First-principles data

With r²SCAN+rVV10, we obtain for the reaction [C6H5N]H* + Hf(NMe2)4 → [C6H5N]Hf(NMe2)3* + HNMe2 (Hf(NMe2)4 = tetrakis(dimethylamido)hafnium) at a full inhibitor layer of aniline (bound by aniline + OH* → C6H6N* + H2O; 4.2 per nm²), less one molecule per cell, on amorphous HfO2 with 6.7 OH per nm² (1.19 nm² cell) (remark: one patch of a glass that a learned potential made) a Bader charge of the reacting H atom at the transition state of 0.49 e and a Bader charge of the reacting Hf atom at the transition state of 2.39 e.
With RPBE, we obtain for the asymmetric 26.5° grain boundary (7 -12 4)/(-13 -6 2) (Σ19) in fcc Ir (remark: not checked against measurements) a grain boundary energy of 1.91 J/m².
Calculations on the CCHCH2CH(O)CHC adsorbate on W(110) with rev-vdW-DF2 yield a net Bader charge on the adsorbate of -2.66 e, a work function change on adsorption (one adsorbate per 1.14 nm²) of -0.56 eV and a highest harmonic wavenumber of the adsorbate of 3005 cm-1.
With scalar-relativistic Hartree-Fock, we obtain for an isolated pair of neutral Al and Fe atoms (lowest electronic state found, head-on collision, by centre-of-mass energy) (remark: not checked against measurements) a distance of closest approach (at 1 eV) of 2.174 Å, a distance of closest approach (at 3 eV) of 1.864 Å, a distance of closest approach (at 10 eV) of 1.488 Å, a distance of closest approach (at 30 eV) of 1.173 Å, a distance of closest approach (at 100 eV) of 0.897 Å and a distance of closest approach (at 300 eV) of 0.664 Å.
With r²SCAN on r²SCAN+rVV10 geometries, we obtain for an unsupported (100) nanosheet comprising 6 cationic layers of m-Hf0.5Zr0.5O2 (P21/c) (ordering: alternating Hf/Zr planes, surface substitution: O → 2 Cl, substitutions per face per cell: 1, cell area: 27 Å²) (remark: not checked against measurements) a surface energy (mean of both faces, relative to the crystal and free HCl and H2O at 0 K) of 1.04 J/m², an energy relative to the bulk monoclinic (P21/c) phase and free HCl and H2O at 0 K of 298.2 meV per cation, an energy change from the bare film (per O replaced by 2 Cl, taking up HCl and giving off H2O, negative if favorable) of -1.355 eV and a magnitude of the difference between its faces' vacuum levels of 0.00 eV.
Calculations on K on Al's site in wurtzite AlN in P63mc (with the pure elements as reservoirs) with rev-vdW-DF2 with HSE06 band edges (remark: not converged with the cell's size; not checked against measurements) yield a formation energy with Fermi level in mid gap of 7.73 eV and a most stable charge with Fermi level in mid gap of -2 e.
Calculations on gaseous HfCpH2⁻ (singlet, anion of: (cyclopentadienyl)dihydridohafnium) with B2GP-PLYP-D3(BJ)//ωB97X-D3(BJ) (remark: a ground state's spin is unsure) yield an electronic energy of the triplet relative to the singlet of 0.12 eV.
Calculations on the gas-phase reaction MoOF4 + Si(OH)(CH3)(OSiH3)2 → MoO(OSi(CH3)(OSiH3)2)F3 + HF (second reactant: a molecular model of a silanol beside a methyl; surface modeled: a low-k organosilicate) with r²SCAN-D4//ωB97X-D3(BJ) (remark: not checked against measurements; the new group bends back onto the metal, which a surface may not allow) yield a reaction enthalpy at 298 K of -12.8 kJ/mol.
With r²SCAN on r²SCAN+rVV10 geometries, we obtain for a Ge atom (bonded to 2 H, and to O of the surface) of intact adsorbed GeH2 on SiO2(101) (α-cristobalite, single SiOH: 4.9 nm⁻²) (adsorbed at an areal density of 0.61/nm²) (remark: at best metastable, as a reacted form is lower) a Bader charge of Ge (ground state) of 0.75 e, a Bader charge of Ge (with the core hole, counting its charge) of 1.08 e and an adsorbate's gain of Bader electrons with the core hole (which overstates the charge transfer) of 0.25.
Calculations on an H atom (neighbours Zn at 1.66 Å (which has 3 O), Zn at 1.83 Å (4 O); nearest O at 2.42 and 2.60 Å) at interstitial H (charge -1; as H on metal; nearest metals Zn at 1.7 Å, Zn at 1.8 Å, Ga at 2.2 Å, Zn at 2.9 Å and Zn at 3.1 Å) in a-In–Ga–Zn–O with cation ratio In:Ga:Zn = 1:1:2 with DFT (r2SCAN) (remark: such values missed their lab check, which had only other elements; a learned potential made the glass; usually not the lowest form at this charge; includes a lasting rearrangement of the glass) yield a quadrupole coupling C_Q of ²H of 0.032 MHz and a field-gradient asymmetry η of 0.78.
Calculations on the gas-phase dissociation RhCp(PH3)⁻ → Rh(PH3) + Cp⁻ with ωB97M-V//ωB97X-D3(BJ) (remark: not checked against measurements) yield a dissociation energy at 0 K of 1.92 eV.
Calculations on CH3C(CH2)(CH3)NH2 adsorbed on N/Ti-terminated TiN(100) with RPBE//rev-vdW-DF2 (remark: the same calculation in rev-vdW-DF2 missed its lab check) yield a formation energy (against CH4(g), NH3(g) and H2(g)) of 3.92 eV.
With CCSD(T)//ωB97X-D3(BJ), we obtain for gaseous Hf(NMe2)2 (name: bis(dimethylamido)hafnium) (remark: not checked against measurements; more diffuse functions might bind the anion more; the ion is at best metastable) an adiabatic electron affinity of -0.06 eV and an anion vertical detachment energy of 0.07 eV.
With HSE06 on r²SCAN geometries, we obtain for a Zn atom (neighbours O at 1.87, 1.92 and 2.01 Å; H at 1.65 Å; nearest metal Zn at 2.87 Å; 1.65 Å from the defect) at an O vacancy holding two H (charge 0; as two H on metals; the missing O was bonded to 2 In, 1 Ga and 1 Zn; nearest metals Ga at 1.7 Å, Zn at 2.0 Å, In at 2.2 Å, In at 2.6 Å and Zn at 3.3 Å) in amorphous InGaZnO4 cooled from the melt at 3 K/ps (remark: such values missed their lab check; a learned potential made the glass) a quadrupole coupling C_Q of ⁶⁷Zn of -22.8 MHz and a field-gradient asymmetry η of 0.75.
Calculations on electron-impact ion-pair formation from gas-phase Bi(NH2)2 yielding Bi(NH2)⁺ and NH2⁻ with CCSD(T)//ωB97X-D3(BJ) (remark: not checked against measurements) yield a thermochemical threshold energy at 0 K of 8.51 eV.
With r²SCAN+rVV10, we obtain for an O vacancy near the interface of amorphous HfO2 on amorphous SiO2 (2.0 Å into the amorphous HfO2 from interface 1, total charge 0, reaction: among the atoms of the O vacancy + H2, a step that breaks Hf-H, Hf-O, Hf-H, Hf-O, Hf-O and Hf-H and forms Hf-O, Hf-H, Hf-O, Hf-O, Hf-O, Hf-O, Hf-H, Hf-H and O-Si) (remark: one path at one site in one model; a more direct path may be much lower; may include a change elsewhere in the stack; a doubtful saddle; no saddle lies above both ends; not checked against measurements) a reverse barrier of 1.15 eV.